DFT results

HSE06 run on barium manganese oxide Ba₃Mn₂O₆ in I4/mmm finished: computed VBM–CBM gap = 0.48 eV
r²SCAN+U run on lithium calcium neptunium fluoride Li₂CaNpF₈ in C2 finished: computed smallest valence-to-conduction band separation at the same k-point = 2.53 eV, computed band gap with SOC = 2.38 eV
r²SCAN + spin-orbit coupling run on CsVO3 in Pbcm finished: valence-band spin splitting = 0.00 meV, valence-band spin-splitting constant = 0.00 eV Å, spin splitting Δ_CB = 0.00 meV, spin-splitting coefficient α_CB = 0.00 eV Å
r2SCAN run on Sr2Cu3ZnAs4 in P-4m2 finished: absorption cross section per unit volume of a small sphere in water from 400 to 700 nm = 11 μm²/μm³, absorption cross section per unit volume of a small sphere in water from 700 to 1350 nm = 9.9 μm²/μm³